First-principles data

scandium titanium oxide (Sc₄TiO₈) [No. 38] / DFT (r2SCAN) / magnetic moment: 0.00 μB/atom
iron nickel phosphide (FeNiP₆) [No. 12] / DFT (r2SCAN) / magnetic moment: 0.00 μB/atom